DFT results

1. α-Al2O3 (R-3c), Ge on Al's site next to Mg on Al's site, charge 0, atom: O with 2 Al at 1.84 to 1.88 Å, 1 Ge at 1.92 Å and 1 Mg at 2.13 Å, 1.9 Å from the defect: r²SCAN QTAIM atomic charge of O in the ground state -1.55 e, shift in the QTAIM atomic charge of O from its value in the defect-free crystal 0.13 e
2. hydroxylated m-ZrO2(-111) slab with 4.5 bridge-bonded OH per nm² of surface, surface O atom (bonded to Zr, and to Ta of the adsorbate; accepting an H bond from O; 0.3 Å above the adsorbate-free surface's top heavy atom) beside the adsorbed product of the step O-H* + Ta(NtBu)(NEt2)3 → O-Ta(NtBu)(NEt2)2* + HNEt2, coverage 0.75 per nm²: r2SCAN on r2SCAN+rVV10 geometries (remark: the product may have lower forms) atoms-in-molecules (AIM) charge on O in the ground state -1.20 e, Bader charge of O with the core hole (hole charge included) -0.75 e
3. hydroxylated w-ZnO(0001) with a bridging OH coverage of 5.6 nm⁻², O atom (in HO2; bonded to H and O, and to Zn of the surface; donating an H bond to O) of the adsorbed product of the step OH* + H2O2 → OOH* + H2O, coverage 0.92 per nm²: r2SCAN on r2SCAN+rVV10 geometries (remark: the slab has an unscreened polarization field; the product may have lower forms; less sure, as electrons probably drifted into a level that the hole pulls down) Bader charge of O with the core hole (hole charge included) -0.48 e, change in adsorbate Bader electron population from the ground state to the core-hole state (overestimates electron transfer) 0.43
4. hydroxylated monoclinic HfO2(-111) surface (2.3 terminal OH/nm², 2.3 bridging OH/nm²), surface O atom (bonded to 3 Hf, and to Ge of the adsorbate; 1.0 Å below the adsorbate-free surface's top heavy atom) beside intact adsorbed GeCl4, coverage 0.76 per nm²: r2SCAN on r2SCAN+rVV10 geometries (remark: at best metastable, as a reacted form is lower) atoms-in-molecules (AIM) charge on O in the ground state -1.34 e, Bader charge of O with the core hole (hole charge included) -0.83 e
5. hydroxylated (0001) surface of hexagonal La2O3 with 10.0 OH groups per nm², surface O atom (bonded to 2 La, and to Zr of the adsorbate; 0.1 Å below the adsorbate-free surface's top heavy atom) beside the adsorbed product of the step O-H* + O-Zr(C5H5)(NMe2)2* → (O)2Zr(C5H5)(NMe2)* + HNMe2 (earlier: ZrCp(NMe2)3 binds at O-H and loses NMe2 as HNMe2), coverage 0.83 per nm²: r2SCAN on r2SCAN+rVV10 geometries (remark: one of several forms of this termination; the surface is metastable, as it has a lower form; the product may have lower forms) atoms-in-molecules (AIM) charge on O in the ground state -1.30 e
6. monoclinic HfO2(001) slab confined between the (001) faces of two Ti3AlC electrodes, O atom (bonded to 1 Al at 1.82 Å and 2 Hf at 2.06 to 2.10 Å; bonded to the added Al; 1.8 Å into the monoclinic HfO2(001) from the electrode's outer plane) at Al on Ti's site (in the electrode's outer plane) in a stack: r²SCAN (remark: one small model of the interface; the stack's own moments are left out) oxygen net charge from Bader partitioning of the ground-state density -1.54 e, occupancy gain of the atom carrying the core hole (states within about ±1 eV of EF) -0.01
7. monoclinic gallia, nearest-neighbor Ti_Ga–Ca_Ga pair, charge 0, on the Ga site with 6 O at 1.94 to 2.07 Å, atom: O with 1 Ti at 1.81 Å, 1 Ga at 1.85 Å and 1 Ca at 2.26 Å, 1.8 Å from the defect: r²SCAN QTAIM atomic charge of O in the ground state -1.21 e, shift in the QTAIM atomic charge of O from its value in the defect-free crystal 0.09 e
8. OH-terminated anatase TiO2(001) (4.7 terminal OH nm⁻²), O atom (bonded to H and C, and to Ti of the surface) of intact adsorbed BuOH, coverage 0.78 per nm²: r2SCAN on r2SCAN+rVV10 geometries (remark: the real surface's full reconstruction is left out) atoms-in-molecules (AIM) charge on O in the ground state -1.23 e, Bader charge of O with the core hole (hole charge included) -0.79 e, change in adsorbate Bader electron population from the ground state to the core-hole state (overestimates electron transfer) 0.16
9. additional O atom in a-Ru46W28N26, in one cell, at the most stable site, with nearby atoms W 2.00, Ru 2.07, W 2.07, W 2.21 Å away: r²SCAN (remark: a most stable site has a host atom moved to another place, and a lower one may have been missed; a learned potential made the glass) AIM charge of O -1.15 e, approximate V̄_O per atom 6.5 Å³, displacement of the most displaced host atom (N) 1.66 Å
10. rhombohedral LaAlO3 (R-3c), Ni on Al's site, charge +1, atom: O with 1 Ni at 1.88 Å, 1 Al at 1.98 Å and 4 La at 2.50 to 2.90 Å, 1.9 Å from the defect: r²SCAN QTAIM atomic charge of O in the ground state -1.29 e, shift in the QTAIM atomic charge of O from its value in the defect-free crystal 0.27 e
11. α-cristobalite SiO2(101) with 4.9 OCH3 per nm², surface O atom (bonded to Si, and to Al of the adsorbate; 1.3 Å below the adsorbate-free surface's top heavy atom) beside reacted AlMe3 (split into C2H6Al (on O) and C2H6 (with CH3 from the slab, with no bond to the surface)), coverage 0.61 per nm²: r2SCAN on r2SCAN+rVV10 geometries (remark: other products may be lower) atoms-in-molecules (AIM) charge on O in the ground state -1.63 e, Bader charge of O with the core hole (hole charge included) -0.90 e
12. ordered Hf0.5Zr0.5O2 (Pc), nearest-neighbor Ti_Hf–N_O pair, polar orthorhombic phase, Hf and Zr in alternate (001) planes, charge +3, on the O site with 2 Hf at 2.04 to 2.13 Å and 1 Zr at 2.17 Å, atom: O with 1 N at 1.45 Å, 1 Ti at 1.99 Å, 1 Zr at 2.42 Å and 1 Hf at 2.77 Å, 1.5 Å from the defect: r²SCAN QTAIM atomic charge of O in the ground state -0.84 e, shift in the QTAIM atomic charge of O from its value in the defect-free crystal 0.48 e